Q: What does HSE06-D3(BJ)//r2SCAN+rVV10 give for the reaction H2O(g) → OH* + H* (dissociative adsorption) at the two atoms of the upper terrace's last dimer (bare Si and bare Si) on Si(001)-(2×1) with SB steps having rebonded edges and H passivation away from the reaction site (slab model with a 4.73 nm² lateral cell) (remark: not checked against measurements)?
A: The pre-reaction adsorption energy, negative when bound is -0.62 eV and the reaction energy ΔE, separated reactants → product is -2.56 eV.